DFT results

Formula & Symmetry & Case & Method & Result \\
\hline
In$_2$YKCl$_6$ & No. 146 & neutral $\mathrm{V_{In}}$ center (site 2 of 2), 30-atom supercell & SOGGA11-X & calculated gap between filled and empty levels 2.780 eV; net spin moment of the cell 1 μB; largest spin moment on one atom 0.489 μB \\
TcLiF$_6$ & No. 225 & neutral $\mathrm{V_{Tc}}$ center, 32-atom supercell & r2SCAN-L & density of states within about 0.4 eV of the Fermi level 1.434 states/eV per atom \\